Calculated properties

According to HSE06 hybrid DFT, DyAlCO [R-3m] (remark: 4f levels left out) has a computed minimum direct band gap of 3.56 eV and a computed SOC-corrected band gap of 2.60 eV. According to HSE06 hybrid DFT, CsY₃O₅ [Pnma] has a computed minimum direct band gap of 5.36 eV, a computed SOC-corrected band gap of 5.35 eV, a volumetric mass density of 5.02 g/cm³ and an energy above the lowest-energy combination of other phases of 11 meV atom⁻¹. According to HSE06 hybrid DFT, Li₂HgSiSe₄ [I4̄2m] has a computed minimum direct band gap of 2.27 eV. According to HSE06 hybrid DFT, chalcopyrite LiInTe₂ [I4̄2d] has a computed minimum direct band gap of 2.30 eV. Experimentally, LiInTe2 (I-42d) has a band gap of 1.46 eV (chalcopyrite). According to HSE06 hybrid DFT, LiMoS₂ [P1̄] has a computed minimum direct band gap of 1.63 eV. According to r²SCAN0, ScGaO₃ [C2/m] has a computed minimum direct band gap of 6.60 eV, a computed SOC-corrected band gap of 6.60 eV, a volumetric mass density of 4.66 g/cm³ and an energy above the lowest-energy combination of other phases of -4 meV atom⁻¹. According to HSE06 hybrid DFT, SrAg₂O₂ [I4₁/amd] has a computed minimum direct band gap of 2.66 eV. At the HSE06 hybrid DFT level, Al₄Se₃ [Pnnm] shows a computed minimum direct band gap of 0.66 eV.